Simulation summary

compound, symmetry, system, method, remark, result
NaCl-type NdP, -, "(001) facet, 5.8 Å thick layer", PBEsol+D3, "doubtful: the run may have ended in a false, metastable or unconverged electronic or spin state", maximum atom-resolved spin moment 3.461 Bohr magnetons
monoclinic Au3Ag7, "C2/m, No. 12", "(100) facet, 14.4 Å thick layer", HSE, -, calculated VBM–CBM gap 0.00 eV